Simulation summary

We ran transition-state theory on CCSD(T)//PBE0-D3(BJ) on the gas-phase reaction SiH3(NHMe) → SiH2 + MeNH2 (remark: not checked against measurements) and found that its log10 k∞ (s⁻¹) at 200 °C is -19.2, its log10 k∞ (s⁻¹) at 300 °C is -13.6 and its log10 k∞ (s⁻¹) at 400 °C is -9.6.

When the gas-phase reaction Zr(tBu)(OMe)3 → ZrH(OMe)3 + Me2C=CH2 is calculated with transition-state theory on ωB97M(2)//PBE0-D3(BJ) (remark: not checked against measurements), the log10 k∞ (s⁻¹) at 200 °C is -2.8, the log10 k∞ (s⁻¹) at 300 °C is 0.0 and the log10 k∞ (s⁻¹) at 400 °C is 2.0.

We ran transition-state theory on ωB97M(2)//PBE0-D3(BJ) on the gas-phase reaction Cu(OMe) → CuH + HCHO (remark: not checked against measurements) and found that its log10 k∞ (s⁻¹) at 200 °C is 0.8, its log10 k∞ (s⁻¹) at 300 °C is 2.9 and its log10 k∞ (s⁻¹) at 400 °C is 4.4.

We ran transition-state theory on r2SCAN-D4//PBE0-D3(BJ) on the gas-phase reaction Pb(NEtMe)2 → PbH(NEtMe) + MeN=CHMe (remark: not checked against measurements) and found that its log10 k∞ (s⁻¹) at 200 °C is 1.9, its log10 k∞ (s⁻¹) at 300 °C is 3.9 and its log10 k∞ (s⁻¹) at 400 °C is 5.4.